First-principles data

r²SCAN+rVV10 predicts that the 5-cation-layer free-standing (111) slab of cubic P-43m HfO₂ (with 1 adsorbed HF per face in a 44 Å² surface unit cell) (remark: not checked against measurements) has an energy of the crystal that it was cut from relative to the bulk monoclinic (P21/c) phase of 152.1 meV per cation.